Calculated properties

Crystal; Functional; Remark; Result
magnesium metavanadate (001)/cubic cadmium sulfide (110) interface; r2SCAN+rVV10; -; "work of separation 0.27 J/m²; shortest distance across 2.42 Å; interface dipole 0.09 eV"
InP3 on Si(001); r²SCAN; -; interface energy 0.40 J/m²
largely disordered NbNi/a-Al2O3 stack; r2SCAN with HSE06 band edges; "a learned potential made the glass; doubtful"; hole barrier 4.429 eV
silver subfluoride (10-10)/antimony selenide (100) interface; r2SCAN+rVV10; this method failed a lab check: work of separation; work of separation 0.61 J/m²
barium hexafluorosilicate (11-20)/molybdenum diselenide (0001) interface; r2SCAN+rVV10; -; "work of separation 0.26 J/m²; shortest distance across 3.05 Å; interface dipole 0.22 eV"
magnesium oxide (100)/hexagonal cobalt(0001) interface; r2SCAN+rVV10; "an idealized interface; this method failed its lab check"; "inverse interface capacitance with relaxed ions -1.5 m²/F; added equivalent oxide thickness with relaxed ions -0.5 Å"
4H-SiC–a-Ge0.6Al0.4O1.1N0.47 interface; dielectric-dependent PBE0; a learned potential made the glass; calculated insulator gap 5.123 eV
PdCoO2/AlGaN2(0001) interface; r2SCAN with HSE06 band edges; this method failed its lab check; "electron barrier 1.62 eV; hole barrier 2.56 eV"
LaGa2/AlGaN2(0001) interface; r²SCAN; -; interface energy 1.17 J/m²
Zn0.125Mg0.875S0.875Se0.125/Ge1−xSnx (x = 0.0625) heterojunction (substrate: GaAs(110)); HSE06 + spin-orbit coupling; this method failed a lab check: barrier for electrons; electron barrier from the first layer into the second -0.436 eV
film of tungsten(110) on Mo-terminated trimolybdenum silicide (110); r2SCAN+rVV10; -; "work of separation 5.17 J/m²; work of adhesion (at most twice the metal's surface energy) 5.17 J/m²; contact angle 71 degrees; spacing 1.92 Å"
thorium(111)/tungsten disulfide (0001) interface; r2SCAN+rVV10; -; "shortest distance across 2.88 Å; interface dipole -0.90 eV"